First-principles data

| compound | symmetry | case | functional | result |
|---|---|---|---|---|
| RbAgPtS3 | P21/m, no. 11 | - | r2SCAN meta-GGA | crystal density 5.73 g/cc; E_compound − E_competing phases 107 meV per atom; E_coh 3.58 eV atom⁻¹ |
| W5ReSi | P4/nmm | (001) surface, slab: large | r2SCAN meta-GGA | r2SCAN-calculated adsorption energy E_ads for H2O -0.54 eV |